First-principles data

We ran RPBE//rev-vdW-DF2 on surface decomposition of MoCl<sub>3</sub>* to MoCl<sub>2</sub>* + Cl* on the Si termination of Mo<sub>3</sub>Si(110) (remark: no saddle was found on the path) and found that its barrier along the proposed path, relative to the adsorbed reactant is 0.20 eV. When the reaction [C5H9O2]* + MoO2Cl2 → Cl* + [C5H9O2]MoO2Cl at a full inhibitor layer of pivalic acid (bound by tBuCOOH + OH* → C5H9O2* + H2O; 3.6 per nm²), less one molecule per cell, on a-Al<sub>2</sub>O<sub>3</sub> with a surface OH coverage of 7.2 per nm² (1.11 nm² supercell, gas pressure 10 Pa) is calculated with transition-state theory on r2SCAN+rVV10 (remark: not checked against measurements; from a constrained structure, not a true saddle; one patch of a glass that a learned potential made; the products lie above the transition state; the slab has a lower form; with estimated vibrations), the lg(r<sub>net</sub> / s⁻¹) per site, competing pathways excluded, T = 250 °C is -9.7, the lg(r<sub>net</sub> / s⁻¹) per site, competing pathways excluded, T = 400 °C is -7.6 and the lg(r<sub>net</sub> / s⁻¹) per site, competing pathways excluded, T = 550 °C is -6.2.